crystal; symmetry; system; theory; result
Al3B3N4As2; #156; at 4.5 GPa; r2SCAN+D3(BJ); "cell parameter a 2.918 Å; cell length c 19.25 Å; theoretical density 3.734 g/cm³; mean NN distance 1.830 Å; smallest first-neighbour distance of arsenic 2.028 Å; d_max from As to its first coordination shell 2.492 Å"
Cs2MnHgF6 (cesium manganese mercury fluoride); #139; -; PBE+U; "cell parameter a 6.404 Å; cell length c 9.039 Å"
Ga5As4Sb; #160; -; PBE; "cell parameter a 4.134 Å; cell length c 50.64 Å; theoretical density 5.118 g/cm³; mean NN distance 2.504 Å"
PbGa; I-4m2; -; PBE; "cell parameter a 5.747 Å; cell length c 3.233 Å; theoretical density 8.613 g/cm³; mean NN distance 2.985 Å"
intermetallic IrCu3; #65; at 4 GPa; r²SCAN; "cell parameter a 2.669 Å; cell length b 4.379 Å; cell length c 8.492 Å; theoretical density 12.81 g/cm³; mean NN distance 2.463 Å"
InGaNAs; #156; [0001] axis strained uniaxially by -1.2%; PBEsol; "cell parameter a 3.762 Å; cell length c 6.113 Å; theoretical density 6.060 g/cm³; mean NN distance 2.127 Å; smallest first-neighbour distance of nitrogen 1.940 Å; d_max from N to its first coordination shell 1.940 Å"
LiNiRuO4 (lithium nickel ruthenium oxide); #4; -; PBE+U; "cell parameter a 6.039 Å; cell length b 8.319 Å; cell length c 6.044 Å; β (conventional cell) 90.10 deg"
PtPd3Ge4 (platinum palladium germanide); #6; -; PBEsol; "cell parameter a 5.719 Å; cell length b 3.620 Å; cell length c 6.156 Å; theoretical density 10.49 g/cm³; mean NN distance 2.484 Å; β (conventional cell) 90.02 deg"